When TaNbCo6 (P4/mmm) is calculated with LAK (remark: doubtful: it includes the strain energy of another functional's geometry), the heat of formation is 0.30 eV atom⁻¹.

In the lab, Au (Fm-3m) shows a bulk modulus of 166 GPa (298 K). When hcp Au is calculated with PET-OMat-S (machine-learned potential), the bulk modulus B0 is 132 GPa.

When SnGe3 (P3m1) (+0.8% biaxial strain in the (0001) plane) is calculated with PBEsol+SOC, the mean atomic volume is 26.3 Å^3/atom.

When ordered Ta0.5Nb0.5P (Pc) (Pc-type order, 38% pairs of dissimilar atoms) is calculated with LDA (remark: doubtful: it includes the strain energy of another functional's geometry), the E − E(C2 ordering) is 0.308 meV atom⁻¹.

When Ag3Au3Sn2 (Pm) (using the Ag3Cu3Sn2 cell parameters) is calculated with PBEsol, the near-Fermi-level density of states (DOS, window half-width ≈ 0.2 eV) is 0.271 states/eV per atom.

We ran TPSS on a free-standing 2D crystal of BiSb3Se2Te4 and found that its IP is 5.07 eV.

When TaVC2 (P4/mmm) is calculated with PBEsol, the near-Fermi-level density of states (DOS, window half-width ≈ 0.2 eV) is 0.496 states/eV per atom and the ⟨vF⟩ is 5.278 10⁵ m/s.

When Ni2OSBr2 (Pmm2) (at 4.5 GPa) is calculated with rev-vdW-DF2, the calculated band gap is 0.00 eV.